{"compound": "bare β-Ga2O3(010)", "system": "surface Ga atom (bonded to 3 O, and to Cl of the adsorbate; 0.1 Å below the adsorbate-free surface's top heavy atom; Ga-O 1.76 to 1.87 Å, Ga-adsorbate Cl 2.36 Å) beside reacted SiMe3Cl (split into C3H9Si (on O) and Cl (on Ga)), coverage 0.73 per nm²", "method": "HSE06 ΔSCF on r²SCAN+rVV10 geometries", "remark": "its lab check passed, but had no case like this; the surface is metastable, as it has a lower form; its calibration, in a metal, may not carry over; other products may be lower", "Ga 2p3/2 core ionization energy (relative to the vacuum level of the surface with no adsorbate, calibrated using one experimental peak) [eV]": 1123.30}